TaNbCrRu (P4mm), (110) surface, 8.7 Å film by GGA-PBEsol → calculated bandgap energy 0.00 eV